V2S3 (P-1), T = 300 K by DFT (r2SCAN) => cutoff frequency for 50% of the phonon heat transport in 100 nm grains 63 cm^-1, cutoff frequency for 90% of the phonon heat transport in 100 nm grains 193 cm^-1
ErAgPb (P-62m), n-type conduction by r2SCAN + spin-orbit coupling (remark: The undoped crystal's own electrons and holes change the coefficient by 10 μV/K or more up to 10²⁰ per cm³ at 300 K, up to 10²¹ at 600 K and up to 10²¹ at 900 K, and the second set's often at heavier doping and lower temperature too. Those values hang on the overlap, and on giving electrons and holes the same relaxation time. r2SCAN can close a real gap. In the DFT code and without spin-orbit coupling, HSE06 gives these bands no gap) => S (600 K, doping 1e+18 cm⁻³) -12 μV/K, S (600 K, doping 1e+19 cm⁻³) -12 μV/K, S (600 K, doping 1e+20 cm⁻³) -16 μV/K, S (600 K, doping 1e+21 cm⁻³) -21 μV/K
CdZnSeS (R3m) by DFT (r2SCAN) => 1D u_rms(Cd) at 0 K 0.047 Å, 1D u_rms(Zn) at 0 K 0.050 Å, 1D u_rms(Se) at 0 K 0.045 Å, 1D u_rms(S) at 0 K 0.052 Å
SrPt3P (P4/nmm) by DFT (r2SCAN) => electron-phonon interaction constant λel-ph 4.08, percentage of the electron-phonon coupling constant λ from the three lowest branches 87 %, superconducting transition temperature 11 K, anisotropic Tc 12 K, critical temperature Tc estimated with McMillan's equation 7.9 K, Tc^AD 13 K; vs measured: superconducting temperature = 8.4 K (antiperovskite-based tetragonal)
Ba2Hf3O8 (C2/m) by DFT (r2SCAN) => formation energy -3.58 eV/atom
BaCaAl4O8 (P-31m), n-type conduction by r2SCAN + spin-orbit coupling => S (900 K, doping 1e+18 cm⁻³) -522 μV/K, S (900 K, doping 1e+19 cm⁻³) -326 μV/K, S (900 K, doping 1e+20 cm⁻³) -147 μV/K
Pb6S5 (C2/m), hole transport by r2SCAN + spin-orbit coupling (remark: The undoped crystal's own electrons and holes change the coefficient by 10 μV/K or more up to 10²⁰ per cm³ at 300 K, up to 10²⁰ at 600 K and up to 10²¹ at 900 K, and the second set's often at heavier doping and lower temperature too. Those values, of which some even have their sign reversed, hang on the overlap, and on giving electrons and holes the same relaxation time. r2SCAN can close a real gap. HSE06 gives these bands no gap) => S (900 K, doping 1e+18 cm⁻³) -9 μV/K, S (900 K, doping 1e+19 cm⁻³) -8 μV/K, S (900 K, doping 1e+20 cm⁻³) 1 μV/K, S (900 K, doping 1e+21 cm⁻³) 42 μV/K
AgCuIn2Te2Se2 (C2), at 300 K by r2SCAN+rVV10 => cutoff frequency for 50% of the phonon heat transport in 100 nm grains 31 cm^-1, cutoff frequency for 90% of the phonon heat transport in 100 nm grains 84 cm^-1